Calculated properties

crystal	space group	system	theory	shortest helium-copper distance [Å]	distance between the He atom and the closest Cu site of the perfect lattice [Å]	site-to-site distance d for the He jump [Å]
copper	Fm-3m, no. 225	He_{i} diffusion, at the highest saddle for diffusion in three dimensions, He next to 3 Cu	r2SCAN	1.80	1.47	1.55